DFT results

Within DFT (PBEsol), a (211)-oriented surface of L21 InCu<sub>2</sub>Er is found to have a surface energy of 1.49 J/m2.
A (1-11)-oriented surface of triclinic Nb<sub>3</sub>Li<sub>4</sub>TeO<sub>12</sub> (space group P1, no. 1) was studied in DFT (r2SCAN) (remark: perhaps lowered by a distortion), where its surface energy equals 0.73 J/m2.
Within DFT (r2SCAN), a (102)-oriented surface of alpha-InCuSe<sub>2</sub> is found to have a surface energy of 0.46 J/m2.
Within DFT (r2SCAN), a (11-23)-oriented surface of hexagonal Fe<sub>3</sub>Zr<sub>2</sub>Ge (space group P6<sub>3</sub>/mmc, no. 194) is found to have a surface energy of 2.27 J/m2.
The (210) surface of Mg6TiO8 (space group Fm-3m) was studied in DFT (r2SCAN), where its surface energy equals 1.71 J/m2.
Within DFT (r2SCAN), the (101) surface of Y2GaP (space group Cmcm) is found to have a surface energy of 0.98 J/m2.
A (21-30)-oriented surface of hexagonal Co<sub>3</sub>Ta<sub>2</sub>Si (space group P6<sub>3</sub>/mmc, no. 194) was studied in DFT (r2SCAN), where its surface energy equals 2.97 J/m2.
Within DFT (r2SCAN), a (010)-oriented surface of orthorhombic Zr<sub>3</sub>GeSi (space group Cmmm, no. 65) is found to have a surface energy of 2.21 J/m2.
Within DFT (r2SCAN), a (11-22)-oriented surface of hexagonal In<sub>3</sub>Zr<sub>5</sub>Mg (space group P6<sub>3</sub>/mcm, no. 193) is found to have a surface energy of 1.56 J/m2.
A (20-1)-oriented surface of monoclinic ZnNaCsTe<sub>2</sub> (space group C2/c, no. 15) was studied in r²SCAN+rVV10, where its surface energy equals 0.27 J/m2.
Within DFT (r2SCAN), a (100)-oriented surface of monoclinic Ga<sub>4</sub>SrO<sub>7</sub> (space group C2/c, no. 15) is found to have a surface energy of 1.36 J/m2.
A (001)-oriented surface of triclinic W<sub>2</sub>Li<sub>2</sub>O<sub>7</sub> (space group P-1, no. 2) was studied in DFT (r2SCAN), where its surface energy equals 0.36 J/m2.
A (110)-oriented surface of elpasolite InNaK<sub>2</sub>F<sub>6</sub> was studied in DFT (r2SCAN) (remark: perhaps lowered by a distortion), where its surface energy equals 0.44 J/m2.
Within r²SCAN+rVV10, the (100) surface of TeSe5 (space group C2) is found to have a surface energy of 0.19 J/m2.
Within DFT (r2SCAN), a (011)-oriented surface of orthorhombic Co<sub>3</sub>Sc<sub>2</sub>Si<sub>5</sub> (space group Ibam, no. 72) is found to have a surface energy of 1.71 J/m2.
Within DFT (r2SCAN), the (110) surface of delta-TaN (space group Fm-3m) (remark: perhaps lowered by a distortion) is found to have a surface energy of 1.62 J/m2.
A (10-1)-oriented surface of monoclinic ZnCd<sub>2</sub>Hg<sub>2</sub>Se<sub>5</sub> (space group C2, no. 5) was studied in r²SCAN+rVV10, where its surface energy equals 0.38 J/m2.
Within DFT (r2SCAN), a (31-2)-oriented surface of monoclinic Cr<sub>5</sub>S<sub>8</sub> (space group C2/m, no. 12) is found to have a surface energy of 0.70 J/m2.
A (210)-oriented surface of orthorhombic Ga<sub>2</sub>Ta (space group Pnma, no. 62) was studied in DFT (r2SCAN), where its surface energy equals 1.51 J/m2.
the (001) Ce2CoSi2 surface (space group C2/m) was studied in DFT (r2SCAN), where its surface energy equals 0.99 J/m2.
A (102)-oriented surface of tetragonal In<sub>8</sub>CoLi<sub>2</sub> (space group P4/mmm, no. 123) was studied in DFT (r2SCAN), where its surface energy equals 0.60 J/m2.
A (010)-oriented surface of orthorhombic PdSc<sub>2</sub>S (space group Cmcm, no. 63) was studied in r²SCAN+rVV10, where its surface energy equals 0.88 J/m2.
A (10-10)-oriented surface of hexagonal Bi<sub>3</sub>Sn<sub>10</sub>In<sub>3</sub> (space group P-62m, no. 189) was studied in r²SCAN+rVV10 (remark: perhaps lowered by a distortion), where its surface energy equals 0.44 J/m2.
Within DFT (r2SCAN), a (001)-oriented surface of monoclinic Zr<sub>8</sub>C<sub>4</sub>N<sub>3</sub> (space group C2/m, no. 12) is found to have a surface energy of 1.72 J/m2.